Computed values

- anatase TiO2 [I41/amd], Al on Ti's site next to N on O's site, charge +1, spin 1/2, about Cs symmetry, nucleus: Ti with 6 O at 1.82 to 2.16 Å, 3.13 Å from the atom with the most spin: PBEsol on HSE06 geometries ⁴⁷Ti isotropic hyperfine coupling constant 1.29 MHz, ⁴⁷Ti anisotropic hyperfine coupling b (A∥ = a + 2b) 0.22 MHz, e²qQ/h of ⁴⁷Ti 27.7 MHz, N↑ − N↓ in the atom's Voronoi cell 0.008 electrons